Simulation summary

According to r2SCAN+rVV10, a free-standing Hf0.5Zr0.5O2 slab (parent phase: polar orthorhombic Pca21, orientation: (100), cation layers: 6) ([001] polar axis, Hf and Zr on alternating atomic planes, H2O adsorbed on both surfaces at 4 per 26 Å² each) (remark: not checked against measurements) has a mean Bader charge of H2O bound to no cations (at the polarization's negative face) of 0.00 e.